Simulation summary

rutile germania / SevenNet-l3i5 (machine-learned potential) / ΔE (vs. C2/m phase) -32.49 meV/atom
C (carbon) [No. 63] / GGA-PBEsol / ΔE (vs. C2/m phase) 76.51 meV/atom
NbAs₂ (niobium diarsenide) [No. 205] / LDA (remark: doubtful: it includes the strain energy of another functional's geometry) / ΔE (vs. C2/m phase) 780.6 meV/atom
RhCo [No. 166] / r²SCAN (remark: doubtful: it includes the strain energy of another functional's geometry) / ΔE (vs. C2/m phase) -7.48 meV/atom
SiS2 [Pa-3] / PET-OMat-S+D3(BJ) (machine-learned potential) / ΔE (vs. C2/m phase) 227.7 meV/atom
SbS₂ [No. 12], C2 before optimization / r2SCAN+D4 (remark: doubtful: it includes the strain energy of another functional's geometry) / ΔE (vs. C2/m phase) 0.79 meV/atom
wurtzite InSb [P63mc] / r²SCAN / ΔE (vs. C2/m phase) -370.5 meV/atom
PdSi₂ [No. 139] / HSE (remark: doubtful: it includes the strain energy of another functional's geometry) / ΔE (vs. C2/m phase) 237.8 meV/atom